water-induced splitting of the Si–N linkage of Si(NH2)3-NHSi(OH)3 (a molecular model of silicon nitride) in aqueous media, in neat water with 3 additional explicit waters, associative route
functional: LC-ωPBE-D3(BJ)/SMD//B3LYP-D4
remark: this method missed its lab check; probably overstates the barrier, as another protonated group would leave first; ωB97M-V's Si-N barriers are far below those from measured etch rates
Gibbs energy barrier at 25 °C (largest rise from the reactants or any minimum reached first, even off the path): 61.7 kJ/mol
log10 of the Eyring rate per bond in s⁻¹ (25 °C, in pure water): 2.0

the aqueous oxidation of the Si-Ge bond of SiH(GeH3)F-GeH3 (a cluster model of SiGe) by peracetic acid, 3 further explicit waters, etchant at 1 mol/L, multistep oxidation
functional: ωB97M-V/C-PCM//B3LYP-D4
remark: this method missed its lab check; ωB97M-V's barriers for Ge and SiGe are far above those from measured etch rates
Gibbs energy barrier at 25 °C (largest rise from the reactants or any minimum reached first): 89.4 kJ/mol
log10 of the Eyring rate per bond in s⁻¹ (25 °C, 1 mol/L of etchant): -2.9

aqueous cleavage of the Si-Si bond of Si(OH)-Si under the dimer of a nine-atom cage cut from Si(100) and capped with H (a cluster model of silicon) by water, competing associative path, not the lowest found, 3 extra explicit waters, pure water
functional: ωB97M-V/SMD//B3LYP-D4
remark: this method missed its lab check
Gibbs energy barrier at 25 °C (largest rise from the reactants or any minimum reached first): 90.9 kJ/mol

wet-etch step in which aqueous F⁻ breaks the Si-O bond of the SiO2 cluster model Si(OH)F2-OSiH3, no further explicit waters, etchant at 1 mol/L, associative path
functional: ωB97M-V/C-PCM//B3LYP-D4
remark: this method missed its lab check; with so few waters the separated reactants lie too high, so the etchant seems too reactive
Gibbs energy barrier at 25 °C (largest rise from the reactants or any minimum reached first): 94.7 kJ/mol
log10 of the Eyring rate per bond in s⁻¹ (25 °C, 1 mol/L of etchant): -3.8

reaction of HF with GeH2(SiH3)–OH (model compound for SiGe) that cleaves the Ge–O linkage in aqueous solution, 3 additional explicit H₂O, etchant at 1 mol L⁻¹, associative reaction path
functional: r2SCAN-D4/SMD//B3LYP-D4
remark: this method missed its lab check
Gibbs energy barrier at 25 °C (largest rise from the reactants or any minimum reached first): 50.9 kJ/mol
log10 of the Eyring rate per bond in s⁻¹ (25 °C, 1 mol/L of etchant): 3.9

aqueous oxidation of the Si-H bond of Si(OSiH3)2(SiH3)-H (a cluster model of silicon's native oxide) by HO2⁻, stepwise oxidative pathway, 1 M etchant, 3 added explicit waters
functional: r2SCAN-D4/SMD//B3LYP-D4
remark: this method missed its lab check
Gibbs energy barrier at 25 °C (largest rise from the reactants or any minimum reached first): 26.4 kJ/mol
log10 of the Eyring rate per bond in s⁻¹ (25 °C, 1 mol/L of etchant): 8.2

reaction of H3PO4 with Si(OSiH3)2(OH)–OSiH3 (model compound for SiO2) that cleaves the Si–O linkage in aqueous solution, 3 added explicit waters, c(etchant) = 1 mol/L, associative path instead of the lowest path located
functional: ωB97M-V/C-PCM//B3LYP-D4
remark: this method missed its lab check
Gibbs energy barrier at 25 °C (largest rise from the reactants or any minimum reached first): 92.2 kJ/mol

the aqueous cleavage of the Si-O bond of SiF3-OAs(OH)2 (a cluster model of arsenic-doped oxide) by F⁻, 3 further explicit waters, etchant at 1 mol/L, associative path
functional: ωB97M-V/C-PCM//B3LYP-D4
remark: this method missed its lab check
Gibbs energy barrier at 25 °C (largest rise from the reactants or any minimum reached first): 46.2 kJ/mol
log10 of the Eyring rate per bond in s⁻¹ (25 °C, 1 mol/L of etchant): 4.7

aqueous SiH3-Cl + HF reaction (Si-Cl cleavage), 3 additional explicit H₂O, etchant at 1 mol L⁻¹, associative reaction path
functional: ωB97M-V/C-PCM//B3LYP-D4
remark: this method missed its lab check; rough, as its top isn't a saddle
Gibbs energy barrier at 25 °C (largest rise from the reactants or any minimum reached first): 32.5 kJ/mol
log10 of the Eyring rate per bond in s⁻¹ (25 °C, 1 mol/L of etchant): 7.1

water-induced splitting of the Si–N linkage of Si(NHSiH3)2(NH2)-NHSiH3 (a molecular model of silicon nitride) in aqueous media, in neat water with 3 additional explicit waters, associative route
functional: LC-ωPBE-D3(BJ)/SMD//B3LYP-D4
remark: this method missed its lab check; ωB97M-V's Si-N barriers are far below those from measured etch rates
Gibbs energy barrier at 25 °C (largest rise from the reactants or any minimum reached first): 83.1 kJ/mol
log10 of the Eyring rate per bond in s⁻¹ (25 °C, in pure water): -1.8

hydrolytic scission of the Si–C bond of Si(OH)3–CH3, a molecular model of low-k organosilicate glass, promoted by ethylenediamine (EDA) in water, 3 additional explicit H₂O, etchant at 1 mol L⁻¹, associative reaction path
functional: r2SCAN-D4/SMD//B3LYP-D4
remark: this method missed its lab check
Gibbs energy barrier at 25 °C (largest rise from the reactants or any minimum reached first): 145.3 kJ/mol
log10 of the Eyring rate per bond in s⁻¹ (25 °C, 1 mol/L of etchant): -12.7

aqueous cleavage of the Si-F bond of Si(OSiH3)(OH)2-F (a cluster model of fluorinated SiO2) by acid hydrolysis with H3O⁺, 3 additional explicit H₂O, etchant at 1 mol L⁻¹, associative reaction path
functional: r2SCAN-D4/SMD//B3LYP-D4
remark: this method missed its lab check; probably too high, as the hydronium must stay beside the bond
Gibbs energy barrier at 25 °C (largest rise from the reactants or any minimum reached first): 92.9 kJ/mol
log10 of the Eyring rate per bond in s⁻¹ (25 °C, 1 mol/L of etchant): -3.5

aqueous cleavage of the Hf-O bond of Hf(OH)3-OY(OH)2(H2O) (a cluster model of doped or mixed HfO2) by HF with H3O⁺, 1 M pre-complexed etchant, +3 explicit H2O, new metal-ligand bond forms first
functional: ωB97M-V/C-PCM//B3LYP-D4
remark: this method missed its lab check; the metal has fewer neighbors than in many solids, so may react far more easily than its film; the metal may hold too few waters; ωB97M-V's barriers on metals are below measured ones; forms with a further bridge, which can be much lower, were left out
Gibbs energy barrier at 25 °C (largest rise from the reactants or any minimum reached first): 70.2 kJ/mol
log10 of the Eyring rate per bond in s⁻¹ (25 °C, 1 mol/L of preassociated etchant): 0.5

aqueous oxidation of the Ge-Ge bond of Ge(SiH3)2(OH)-GeH3 (a cluster model of SiGe) by HO2⁻, etchant conc. 1 M, single-step oxidation, 3 added explicit H₂O
functional: ωB97M-V/C-PCM//B3LYP-D4
remark: this method missed its lab check; ωB97M-V's barriers for Ge and SiGe are far above those from measured etch rates
Gibbs energy barrier at 25 °C (largest rise from the reactants or any minimum reached first): 68.0 kJ/mol
log10 of the Eyring rate per bond in s⁻¹ (25 °C, 1 mol/L of etchant): 0.9

aqueous cleavage of the Al-O bond of [Al(OH)3-OSi(OH)3]⁻ (a cluster model of a silicate of Al) by H2O2 (keeping its O-O bond), 3 addl. explicit H2O, 1 M etchant, alt. path (not lowest found), ligand association at the metal first
functional: r2SCAN-D4/SMD//B3LYP-D4
remark: this method missed its lab check; the metal has fewer neighbors than in many solids, so may react far more easily than its film; the metal may hold too few waters; ωB97M-V's barriers on metals are below measured ones; forms with a further bridge, which can be much lower, were left out
Gibbs energy barrier at 25 °C (largest rise from the reactants or any minimum reached first): 67.2 kJ/mol

aqueous cleavage of the Si-F bond of Si(OH)3-F by water (helped by NH4⁺), 3 added explicit waters, c(etchant) = 1 mol/L, associative path instead of the lowest path located
functional: DLPNO-CCSD(T)/CBS//B3LYP-D4 plus ωB97M-V/SMD solvation
remark: this method missed its lab check
Gibbs energy barrier at 25 °C (largest rise from the reactants or any minimum reached first): 97.5 kJ/mol

oxidative attack by aqueous H2O2 on the Ge–H bond of the Ge model cluster GeH(GeH3)2-H, 1 further explicit water, etchant at 1 mol/L, one-step oxidation
functional: r2SCAN-D4/SMD//B3LYP-D4
remark: this method missed its lab check; B3LYP-D4 and ωB97M-V disagree, so the saddle may be misplaced; ωB97M-V's barriers for Ge and SiGe are far above those from measured etch rates
Gibbs energy barrier at 25 °C (largest rise from the reactants or any minimum reached first): 86.9 kJ/mol
log10 of the Eyring rate per bond in s⁻¹ (25 °C, 1 mol/L of etchant): -2.4

aqueous cleavage of the Ge-O bond of Ge(OH)3-OSi(OH)3 (a cluster model of SiGe's oxide) by H2O2 (keeping its O-O bond), 3 additional explicit H₂O, etchant at 1 mol L⁻¹, associative reaction path
functional: r2SCAN-D4/SMD//B3LYP-D4
remark: this method missed its lab check
Gibbs energy barrier at 25 °C (largest rise from the reactants or any minimum reached first): 42.0 kJ/mol
log10 of the Eyring rate per bond in s⁻¹ (25 °C, 1 mol/L of etchant): 5.4

Ge-H scission by HF2⁻ (aq., Ge(SiH3)3-H cluster for SiGe), direct mechanism with no adduct intermediate, 3 additional explicit waters, etchant concentration 1 mol/L
functional: r2SCAN-D4/SMD//B3LYP-D4
remark: this method missed its lab check; ωB97M-V's barriers for Ge and SiGe are far above those from measured etch rates
Gibbs energy barrier at 25 °C (largest rise from the reactants or any minimum reached first): 127.0 kJ/mol
log10 of the Eyring rate per bond in s⁻¹ (25 °C, 1 mol/L of etchant): -9.5

the aqueous cleavage of the Si-N bond of Si(NH2)2F-N(SiH3)2 (a cluster model of silicon nitride) by water, 3 further explicit waters, in pure water, associative path
functional: LC-ωPBE-D3(BJ)/SMD//B3LYP-D4
remark: this method missed its lab check; probably overstates the barrier, as another protonated group would leave first; ωB97M-V's Si-N barriers are far below those from measured etch rates
Gibbs energy barrier at 25 °C (largest rise from the reactants or any minimum reached first): 69.4 kJ/mol
log10 of the Eyring rate per bond in s⁻¹ (25 °C, in pure water): 0.6

rupture of the Si–N linkage of Si(NH2)2(OH)–NH2 (a molecular model of silicon nitride) by HF and H3O⁺ acting together in water, microsolvated by 3 additional H2O, c(preassociated etchant) = 1 mol/L, competing associative path, not the lowest path found
functional: DLPNO-CCSD(T)/CBS//B3LYP-D4 plus ωB97M-V/SMD solvation
remark: this method missed its lab check; ωB97M-V's Si-N barriers are far below those from measured etch rates
Gibbs energy barrier at 25 °C (largest rise from the reactants or any minimum reached first): 64.0 kJ/mol

acidic Hf–O hydrolysis (cluster: Hf(OH)3-OHf(OH)3, model for: HfO2, etchant: aq. H3O⁺), 1 further explicit water, etchant at 1 mol/L, hydrolysis
functional: PBE0-D3(BJ)/SMD//B3LYP-D4
remark: this method missed its lab check; the metal has fewer neighbors than in many solids, so may react far more easily than its film; the metal may hold too few waters; with so few waters the separated reactants lie too high, so the etchant seems too reactive; ωB97M-V's barriers on metals are below measured ones; forms with a further bridge, which can be much lower, were left out
Gibbs energy barrier at 25 °C (largest rise from the reactants or any minimum reached first): 53.7 kJ/mol
log10 of the Eyring rate per bond in s⁻¹ (25 °C, 1 mol/L of etchant): 3.4

reaction of HF with GeH3–SnH3 (model compound for GeSn) that cleaves the Ge–Sn linkage in aqueous solution, explicit solvation by 3 further H2O, 1 mol dm⁻³ etchant, direct mechanism involving no adduct, as an alternative to the lowest route found
functional: ωB97M-V/SMD//B3LYP-D4
remark: this method missed its lab check; rough, as a constrained structure stands in for a saddle
Gibbs energy barrier at 25 °C (largest rise from the reactants or any minimum reached first): 147.8 kJ/mol

aqueous cleavage of the Si-H bond of Si(OSiH3)3-H (a cluster model of silicon's native oxide) by OH⁻ with N(CH3)4⁺, associative route in 1 M pre-associated etchant with 3 extra explicit solvent waters
functional: ωB97M-V/C-PCM//B3LYP-D4
remark: this method missed its lab check
Gibbs energy barrier at 25 °C (largest rise from the reactants or any minimum reached first): 57.9 kJ/mol
log10 of the Eyring rate per bond in s⁻¹ (25 °C, 1 mol/L of preassociated etchant): 2.6